Calculated properties

## low-density amorphous structure of InGaZnO4 at 4.75 grams per cubic centimetre, O atom (bonded to 2 In, 1 Ga and 1 Zn; to 1 In, 1 Ga and 1 Zn without the defect; 3.41 Å from the defect) at interstitial H (charge +1; as a hydroxyl; nearest metals Zn at 2.6 Å, In at 2.6 Å, In at 2.7 Å, Ga at 3.3 Å and Ga at 3.6 Å)
HSE06 on r2SCAN geometries results
remark: such values missed their lab check; a learned potential made the glass; includes a lasting rearrangement of the glass
quadrupole coupling C_Q of ¹⁷O: 3.20 MHz